Simulation summary

Crystal & Space group & System & Method & ⁶⁹Ga nuclear quadrupole coupling eQV_zz/h [MHz] & Spin-up minus spin-down electron count in the atom's Voronoi cell [electrons] \\
\hline
GaN (gallium nitride) & - & pair made of substitutional iron on the gallium site and substitutional beryllium on the gallium site, charge -1, spin 5/2, about C1 symmetry, nucleus: Ga with 4 N at 1.94 to 1.96 Å, 3.24 Å from the atom with the most spin & DD-PBE0 on HSE06 geometries & 2.39 & 0.009 \\
β-Ga2O3 & C2/m & Zn on Ga's site next to interstitial Li, charge +1, spin 1/2, on the Ga site with 4 O at a mean 1.84 Å, about C1 symmetry, nucleus: Ga with 4 O at 1.81 to 1.90 Å, 1.9 Å from the atom with the most spin & r2SCAN on HSE06 geometries & 27.2 & -0.004 \\